Calculated properties

We ran r²SCAN+rVV10 on perovskite BaTiO3 with 5 Ti replaced by Sn in a supercell of 8 formula units (one quasi-random cell, stress-free, space group Amm2) (remark: not checked against measurements) and found that its O contribution to the valence band maximum is 0.99, its Sn weight at the conduction band minimum (CBM) is 0.46, its O weight at the conduction band minimum (CBM) is 0.35 and its Ti weight at the conduction band minimum (CBM) is 0.19.
When AsNb (space group I4_1md) is calculated with PBEsol + non-self-consistent spin-orbit coupling on rescaled r²SCAN geometries (remark: not checked against measurements), the ballistic conductance per cross-sectional area of the bulk crystal for [001] transport at 300 K is 0.0201 ×10¹⁵ S/m².
When the etch step (*O)3GeF + HCl(g) → (*O)2GeClF + *OH (HCl breaking the Ge-O back bond; Ge in place of the reacting Si atom) on single-silanol-terminated (101) surface of α-cristobalite SiO2 with a hydroxyl density of 4.9 nm⁻² (1.63 nm² slab model) is calculated with RPBE//r²SCAN+rVV10 (remark: r2SCAN+rVV10 missed its lab check on barriers), the activation barrier relative to the adsorbed reactants is 0.92 eV, the relative TS energy (separated reactants = 0) is 0.97 eV, the ΔE‡_rev is 0.56 eV and the effective activation energy Ea,eff (greatest rise from any state to any later state) is 0.97 eV.
We ran r²SCAN + spin-orbit coupling + Boltzmann transport with a constant mean free path on LiRuSn4 (space group I4/mcm) (r2SCAN structure) (remark: not checked against measurements) and found that its three-axis-averaged transverse orbital Δρ/ρ(0) at Bℓ = 100 T nm (ℓ the mean free path) is 2.2 %, its three-axis-averaged transverse orbital Δρ/ρ(0) at Bℓ = 1000 T nm (ℓ the mean free path) is 64 %, its orbital Δρ∥/ρ0 averaged over three axes at Bℓ = 100 T·nm is 0.80 % and its orbital Δρ∥/ρ0 averaged over three axes at Bℓ = 1000 T·nm is 20 %.
We ran DD-RSH-CAM on Cl on S's site in 2H-MoS2 (space group P63/mmc) (remark: this method missed its lab check on levels) and found that its emission linewidth at 300 K for hole capture by the 0 charge state is 0.30 eV.
When tetragonal (P42/nmc) Hf0.5Zr0.5O2 with Sr on 6.25% of the cation sites and compensating vacancies on 3.12% of the O sites (clamped to the polar phase's (001) plane at -2% biaxial strain, in its own lowest orientation, one quasi-random Hf15Zr15Sr2O62 cell) is calculated with LDA (remark: not checked against measurements; the tetragonal cell is distorted, and is tetragonal only on average), the calculated Eg (counting any defect levels) is 3.84 eV.
When interstitial W in wurtzite GaN (space group P63mc) (net spin 2 μB at charge +2 and 1 μB at charge +1, in a metastable form at charge +2) is calculated with HSE06, the trap level Et − Ev (+/2+) is 2.23 eV and the trap depth Ec − Et (+/2+) is 0.99 eV.
When the initial uptake of bis(ethylcyclopentadienyl)ruthenium after the inhibitor (dimethylamino)trimethylsilane (100 Pa; a full layer wherever it stays) on TiN(111), with a full layer of O in the places of the next N, and H on one O in three versus methylated amorphous SiO2 (a model of SiOCH), with 2.8 Si-CH3 and 1.4 OH per nm² (precursor gas at 10 Pa) is calculated with transition-state theory on rev-vdW-DF2//r²SCAN+rVV10 (no better than guessing on published processes) (remark: this method missed its lab check on sticking probabilities; first steps on ideal surfaces, not a film's selectivity; one patch of a glass that a learned potential made; the slab may have a lower form; this approach missed its lab check on selectivity; uptake on oxidised TiN is rough), the log₁₀ of the uptake-rate ratio of oxidized TiN to SiOCH at 150 °C is 10.9, the log₁₀ of the uptake-rate ratio of oxidized TiN to SiOCH at 250 °C is 7.9 and the log₁₀ of the uptake-rate ratio of oxidized TiN to SiOCH at 350 °C is 6.1.